LC-ωPBE run on Sc4Se3SCl4 (space group Fmm2) (remark: doubtful: it includes the strain energy of another functional's geometry) finished: mixing energy relative to ScSCl and ScSeCl in the Pmmn structure = 3.844 meV per atom